Within LDA, orthorhombic AuAg3 in Pmm2 is found to have a computed band gap Eg of 0.00 eV.